{"formula": "triclinic Ba₂SrInGaSn₂", "sg": "P1", "xc": "PBEsol", "density of electronic states g(E) within roughly 0.4 eV on either side of the Fermi level [states/eV per atom]": 0.419, "energy relative to the composition-weighted average of Ba₃InGaSn₂ and Sr₃InGaSn₂ in their Imm2 forms [meV per atom]": 7.753}
{"formula": "tetragonal RhPdCu₆", "sg": "P4/mmm", "xc": "r²SCAN+SOC", "density of electronic states g(E) within roughly 0.4 eV on either side of the Fermi level [states/eV per atom]": 0.642}
{"formula": "Mn6GaGe", "sg": "P-6m2", "case": "Cr substituting for Mn (site 2 of 2), 1 in 18", "xc": "PBEsol", "remark": "doubtful", "density of electronic states g(E) within roughly 0.4 eV on either side of the Fermi level [states/eV per atom]": 1.130, "electron spin polarization in an energy window around EF [%]": 25.02, "cell spin magnetic moment [Bohr magnetons]": 26.34, "largest single-site spin moment (m_max) [Bohr magnetons]": 1.680}
{"formula": "hexagonal Hf₃Rh₃Ni₂B", "sg": "P6̄2m", "case": "neutral point defect Ni_Hf, 27-site supercell", "xc": "HSE06", "density of electronic states g(E) within roughly 0.4 eV on either side of the Fermi level [states/eV per atom]": 0.302}
{"formula": "Ca6Ir6Al2Ga", "sg": "Immm", "xc": "vdW-DF-C09", "density of electronic states g(E) within roughly 0.4 eV on either side of the Fermi level [states/eV per atom]": 0.486}
{"formula": "orthorhombic Y₂TaPt₄Ge₃", "sg": "C222", "case": "point defect Bi_Ge (5-fold site), 1 out of 9", "xc": "HSE06", "density of electronic states g(E) within roughly 0.4 eV on either side of the Fermi level [states/eV per atom]": 0.385}
{"formula": "tetragonal BaMg₄Ge₃", "sg": "P4/mmm", "xc": "PBEsol", "density of electronic states g(E) within roughly 0.4 eV on either side of the Fermi level [states/eV per atom]": 0.189}
{"formula": "monoclinic La₂AuGe", "sg": "P2₁/m", "xc": "BEEF-vdW", "density of electronic states g(E) within roughly 0.4 eV on either side of the Fermi level [states/eV per atom]": 1.014}
{"formula": "trigonal PtSeTe", "sg": "P3m1", "case": "neutral point defect V_Te, 27-site supercell", "xc": "rev-vdW-DF2", "density of electronic states g(E) within roughly 0.4 eV on either side of the Fermi level [states/eV per atom]": 0.434}
{"formula": "orthorhombic PtPd₁₄Bi", "sg": "Amm2", "case": "neutral point defect V_Pd (site 6 of 7), 32-site supercell", "xc": "r²SCAN+SOC", "density of electronic states g(E) within roughly 0.4 eV on either side of the Fermi level [states/eV per atom]": 1.410}
{"formula": "Hf3NbS8", "sg": "P-3m1", "xc": "vdW-DF3-opt2", "density of electronic states g(E) within roughly 0.4 eV on either side of the Fermi level [states/eV per atom]": 0.233}
{"formula": "tetragonal HoCu₂Si₂", "sg": "I4/mmm", "xc": "PBEsol", "density of electronic states g(E) within roughly 0.4 eV on either side of the Fermi level [states/eV per atom]": 1.106, "electron spin polarization in an energy window around EF [%]": -76.95, "largest single-site spin moment (m_max) [Bohr magnetons]": 3.670, "expt.": "ordered moment = 6.5 μB (for Ho, neutron diffraction)"}
{"formula": "La4As2SbBi", "sg": "P2/m", "case": "neutral H interstitial, 32-atom cell", "xc": "r²SCAN+SOC", "remark": "doubtful: the average over energy may be far from the value at the Fermi level itself, and can even change the other way", "density of electronic states g(E) within roughly 0.4 eV on either side of the Fermi level [states/eV per atom]": 0.280}
{"formula": "triclinic Ca₃RhZn₃", "sg": "P1̄", "case": "neutral point defect V_Ca (7-fold site), 28-site supercell", "xc": "r2SCAN", "density of electronic states g(E) within roughly 0.4 eV on either side of the Fermi level [states/eV per atom]": 0.508}
{"formula": "orthorhombic Ca₅InGa₂", "sg": "Fmmm", "case": "neutral point defect V_Ca (14-fold site), 32-site supercell", "xc": "HSE06", "density of electronic states g(E) within roughly 0.4 eV on either side of the Fermi level [states/eV per atom]": 0.515}
{"formula": "β-Cr₂N", "case": "point defect As_N (site 1 of 2), x_As = 11.1%", "xc": "optB88-vdW", "density of electronic states g(E) within roughly 0.4 eV on either side of the Fermi level [states/eV per atom]": 0.952}
{"formula": "cubic MgFeRhPt", "sg": "F4̄3m", "xc": "r2SCAN", "density of electronic states g(E) within roughly 0.4 eV on either side of the Fermi level [states/eV per atom]": 0.669, "electron spin polarization in an energy window around EF [%]": -62.23, "largest single-site spin moment (m_max) [Bohr magnetons]": 3.525}
{"formula": "orthorhombic Sc₃S₄", "sg": "Cmmm", "xc": "WC", "density of electronic states g(E) within roughly 0.4 eV on either side of the Fermi level [states/eV per atom]": 0.287, "Hill-averaged shear modulus GH [GPa]": 56.52, "Young's modulus E in the Hill approximation [GPa]": 137.8, "isotropic Poisson ratio (VRH)": 0.219}
{"formula": "tetragonal Au₂In₃Sb", "sg": "P4̄m2", "case": "point defect Pb_In (site 3 of 3), x_Pb = 16.7%", "xc": "PBEsol", "density of electronic states g(E) within roughly 0.4 eV on either side of the Fermi level [states/eV per atom]": 0.370}
{"formula": "orthorhombic Hf₃Ti₃Al₂", "sg": "Pmmm", "xc": "HSE06", "density of electronic states g(E) within roughly 0.4 eV on either side of the Fermi level [states/eV per atom]": 0.687}
{"formula": "tetragonal TiMoN", "sg": "P4/nmm", "xc": "AM05", "density of electronic states g(E) within roughly 0.4 eV on either side of the Fermi level [states/eV per atom]": 0.561}
{"formula": "tetragonal Ti₂WGa₂", "sg": "P4/mbm", "xc": "AM05", "density of electronic states g(E) within roughly 0.4 eV on either side of the Fermi level [states/eV per atom]": 0.652}
{"formula": "trigonal Sr₃ZrFe₂O₉", "sg": "P3̄m1", "case": "point defect Rh_Fe, 1 out of 6", "xc": "AM05", "density of electronic states g(E) within roughly 0.4 eV on either side of the Fermi level [states/eV per atom]": 0.247, "electron spin polarization in an energy window around EF [%]": -17.28, "cell spin magnetic moment [Bohr magnetons]": 18.36, "largest single-site spin moment (m_max) [Bohr magnetons]": 3.274}
{"formula": "Sc2In4Te5S3", "sg": "Pm", "xc": "rev-vdW-DF2", "density of electronic states g(E) within roughly 0.4 eV on either side of the Fermi level [states/eV per atom]": 0.300}